When Ti2Co3NiAl10 (Amm2) is calculated with r²SCAN, the first-shell Al bond distance (max.) is 2.996 Å.
We ran r²SCAN on orthorhombic TlAuSe (Cmcm) and found that its volume is 29.6 Å^3/atom.
When Mn2PdNi6 (C2/m) is calculated with AM05, the electronic density of states near the Fermi level (within about 0.2 eV) is 1.436 states/eV per atom, the spin polarisation near the Fermi level is -24.24 % and the largest atomic spin magnetic moment is 3.370 μ_B.
We ran r²SCAN on monoclinic InHfZr2N4 (P2/m) and found that its volume is 12.1 Å^3/atom.